Calculated properties

Task: estimate the DFT (PBEsol) result for the complex formed by substitutional carbon and an interstitial fluorine atom in Ge (germanium) (at the measured lattice, charge +1, Cs symmetry, local vibrational mode: the 3rd highest of 4, mainly a stretch of Ge-F).
Answer: harmonic mode frequency ω (64-site supercell, Brillouin zone sampled at one point) 465 cm^-1

Task: estimate the TASK on r2SCAN geometries result for crystalline Si3Ge (P-4m2) with 7.5×10²⁰ cm⁻³ of Mn impurities at 2.08% Si-site occupancy (long-range-ordered alloy, q = 0 dopant with periodic images, nearest neighbors 2 Si and 2 Ge, r2SCAN lattice of the undoped host, site point group mm2, no SOC) (remark: not checked against measurements; another form is close in energy, and other methods may prefer it; its carriers are neither clearly free nor bound; the valence band edge is ill-defined).
Answer: theoretical mean energy of the majority-spin in-gap impurity band above the valence band maximum 0.28 eV, theoretical onset of the in-gap majority-spin impurity band (VBM set to zero) 0.09 eV, theoretical top of the majority-spin in-gap impurity band relative to the VBM 0.60 eV, occupation of the spin-up (majority) impurity band in the bandgap 8 %, Mn character of the majority-spin in-gap impurity band 21 % and fraction of the majority-spin in-gap impurity band localized on the nearest neighbors of Mn 29 %

Q: What does HISS give for interstitial-type H defect near the boundary of non-crystalline Al2O3 on non-crystalline SiO2 (2.6 Å from interface 1 in a-Al2O3, bonded to 1 O for q = +1 and to 2 Al for q = -1) (remark: one site in one model; shallow levels aren't counted; its depth differs with its charge)?
A: The thermodynamically stable charge state with E_F at the valence band maximum of amorphous Al2O3 is 1 e and the stable charge state at the CBM of amorphous Al2O3 is -1 e.

Q: What does LAK on r2SCAN geometries give for a Zn atom (bonded to 5 O; to 4 O without the defect; 3.52 Å from the defect) at an O vacancy holding one H (charge -1; as H on metal; the missing O was bonded to 2 In and 1 Zn; nearest metals In at 1.5 Å, In at 1.8 Å, Zn at 2.1 Å, Ga at 3.3 Å and Zn at 3.5 Å) in low-density non-crystalline InGaZnO4 (mass density 5.24 g/cm³) (remark: such values missed their lab check; a learned potential made the glass; it may ionize in a larger cell; metals trap two of the electrons, and in HSE06 such forms are almost never as stable as charge +1)?
A: The nuclear quadrupole coupling constant C_Q of ⁶⁷Zn is -24.2 MHz.

Task: estimate the rev-vdW-DF2//r2SCAN+rVV10 result for the ligand transfer F* + TiCl4 → Cl* + TiFCl3, which hands Cl to the added Zr atom (originally bonded to 6 F; already with 2 Cl in place of as many F) on β-ZrF4(100) with one added ZrF4 unit (1.54 nm² cell) (remark: not checked against measurements; other bonds change too).
Answer: reaction energy from the separated reactants to the separated products 0.15 eV and energy change on desorption of the gaseous product 0.24 eV

Task: estimate the r2SCAN on r2SCAN+rVV10 geometries result for a Mo atom (in ClMoO2; bonded to 2 O and Cl, and to As of the surface) of the adsorbed product of the step MoO2Cl2 → MoO2Cl* + Cl* on clean (110) surface of InAs (adsorbed at an areal density of 0.64/nm²) (remark: the product may have lower forms).
Answer: Mo Bader charge (ground state) 2.11 e

Q: What does PBEsol on r2SCAN geometries give for an In atom inserted into amorphous Ti47N33O20 (relaxation started from the biggest holes in the network, averaged over sites) (remark: not checked against measurements; a learned potential made the glass; the glass settled further at some sites)?
A: The solution energy with respect to elemental bulk In is 1.21 eV.

Task: estimate the PBEsol at r2SCAN's lattice result for the complex formed by a strontium-on-lanthanum substitution and an interstitial hydrogen atom in hexagonal lanthanum(III) oxide in No. 164 (charge 0, C1 symmetry, local vibrational mode: the highest of 3, mainly a stretch of O-H) (remark: rough, as the stretch pulls hard on its neighbours).
Answer: wave number within the harmonic approximation 3260 cm^-1